Compound  Space group  Case  Method  Remark  Highest phonon wavenumber at q = 0 (without LO–TO splitting) [cm⁻¹]
ScBS₃  R3̄c  -  GGA-PBEsol  without LO-TO splitting  826
RuPtCuAl  Pmmm  -  HSE  without LO-TO splitting  311
VPt3  Pm-3m  +1.5% uniaxial strain along [001]  HSE  without LO-TO splitting  202
niobium diphosphide  C2/m  +1% biaxial (001) strain at constant perpendicular cell length  GGA-PBEsol  without LO-TO splitting  424
D1a WNi₄  -  -1.2% [110] uniaxial strain  MEAM (force field)  without LO-TO splitting  311
NbMo2Se2Te4  P3m1  -  r2SCAN+rVV10  without LO-TO splitting  293
lead sesquioxide  P2₁/c  +3% [100] uniaxial strain  r²SCAN  without LO-TO splitting  566
Mg₂Cd₃S₃Te₂  R3m  +1.6% [112̄0] uniaxial strain, lateral dimensions fixed  HSE  without LO-TO splitting  363
AlBNP  Pmm2  -  HSE  without LO-TO splitting  838
ZrSn₂S₂Se₄  C2/m  -  rVV10  without LO-TO splitting  280
MgAg2TiSe4  I-4  +0.75% shear strain between [110] and [001]  GGA-PBEsol  without LO-TO splitting  319
Y₂CuGa  Fm3̄m  -  r²SCAN  without LO-TO splitting  165